The band of the O-H stretch of OH bonded to Hf and Si (one mode per cell) at the reacting site before the step Hf-O-H* + AlMe3 → Hf-O-AlMe2* + CH4 (earlier: HfCl4 binds at O-H and loses Cl as HCl, then H2O replaces the grafted group's Cl with OH, releasing HCl (three times)) on hydroxylated (101) face of α-cristobalite SiO$_2$ with 4.9 OH nm⁻² present as single silanols (1.6 nm² cell) was studied in DFT (PBEsol) (remark: such values missed their lab check in r2SCAN+rVV10), where its ν̃_harm equals 3541 cm^-1.